{"formula": "gas-phase reaction BCl(OiPr)2 → B(OiPr)2 + Cl", "xc": "PBE0-D3(BJ)", "interatomic distance from boron to the chlorine atom of the leaving ligand in the reactant [angstrom]": 1.780, "total WMBO to the leaving ligand": 1.07, "reciprocal of the compliance constant of the bond that breaks [N/m]": 309, "q_Bader(leaving ligand) in the reactant [e]": -0.73, "ΔE_elec for dissociation into unrelaxed fragments [kJ mol⁻¹]": 517}
{"formula": "gas-phase reaction BCl(NMe2)2 → B(NMe2)2 + Cl", "xc": "PBE0-D3(BJ)", "interatomic distance from boron to the chlorine atom of the leaving ligand in the reactant [angstrom]": 1.804, "total WMBO to the leaving ligand": 1.03, "reciprocal of the compliance constant of the bond that breaks [N/m]": 273, "q_Bader(leaving ligand) in the reactant [e]": -0.74, "ΔE_elec for dissociation into unrelaxed fragments [kJ mol⁻¹]": 513}